| Compound | Space group | System | Theory | Remark | Result |
|---|---|---|---|---|---|
| PtCo2Fe3 | P4/mmm, #123 | - | DFT-PBEsol | - | density 11.20 g/cm³; mean distance to the nearest neighbour 2.465 Å; lattice constant a 2.722 Å; lattice constant c 9.621 Å; mean distance from the Pt site to its 14 nearest neighbours 2.782 Å |
| ordered Cd0.5Zn0.5SnO3 | R3, #146 | - | SevenNet-l3i5 (machine-learned potential) | without LO-TO splitting | highest zone-center phonon frequency 581 cm⁻¹ |
| HgAs2O6 | P-31m, #162 | - | PBE+D4 | without LO-TO splitting | highest zone-center phonon frequency 691 cm⁻¹ |
| ordered GaP0.2As0.8 | R3m, #160 | (0001) in-plane biaxial strain of +1% | DFT-PBE | doubtful: the gap is so narrow that the bands may be inverted | hole mass (harmonic mean over directions) 0.052 m_e |
| PtS2 | - | two-dimensional crystal | DFT-HSE06 | - | computed band gap 2.7 eV |
| Mn2GdGeC | Cmcm, #63 | - | PBE+U | - | net magnetic moment 0.8 μB per atom |
| ε-FeSi | P213 | +1.6% uniaxial strain along [001] | CHGNet 0.3.0 (machine-learned potential) | - | lowest optical phonon at the zone centre (negative if imaginary) 79.43 cm⁻¹ |
| GaB5N3P3 | P-6m2, #187 | under 2 GPa pressure | rev-vdW-DF2 | - | volume 12 Å³ per atom |